With r²SCAN, we obtain for PtScP (Pnma) an elastic constant C11 of 159 GPa, an elastic constant C12 of 129 GPa, an elastic constant C13 of 109 GPa, an elastic constant C22 of 252 GPa, an elastic constant C23 of 122 GPa and an elastic constant C33 of 328 GPa.